formula, symmetry, system, method, remark, result
a single Ga adatom on monolayer 1T-SnS2, -, -, PBEsol, the same calculation in r2SCAN+rVV10 missed its lab check on barriers, activation energy for adatom hopping along the easiest direction 0.179 eV
"F-covered Pd(111) at a coverage of 22.9 F atoms/nm², starting from the clean surface", -, "reaction 1/2 F2(g) → F(surface), A = 0.79 nm² per surface cell", rev-vdW-DF2//r2SCAN+rVV10, "r2SCAN+rVV10 missed its lab check; a rebuilt layer, which a real surface needn't reach; r2SCAN+rVV10's magnetism here may be an artefact", average reaction energy from zero to this coverage -1.86 eV; average reaction energy from 15.3 per nm² to this coverage -1.69 eV
orthorhombic palladium monosilicide (PdSi), Pnma, "suspended 0.64 nm diameter [100]-oriented nanowire, 12 atoms per unit cell, composition Pd₆Si₆", r2SCAN, -, "electronic DOS per atom at the Fermi energy (smearing applied, Fermi energy in the bandgap) 0.500 states/(eV atom)"
amorphous ternary oxide containing indium and gallium in a mole ratio of 1 to 2, -, "17 O atoms (those within 4 Å of the defect) at an O vacancy holding one H (charge -1; as H on metal; the missing O was bonded to 2 In and 1 Ga; nearest metals In at 1.9 Å, In at 1.9 Å, Ga at 1.9 Å, In at 3.3 Å and Ga at 3.5 Å)", r2SCAN, "not checked against measurements; a learned potential made the glass; metals trap two of the electrons, and in HSE06 such forms are almost never as stable as charge +1; without the cell's charged background, about 0.2 eV higher per unit of positive charge", average defect-induced change in the initial-state O 1s binding energy of the same atoms -0.11 eV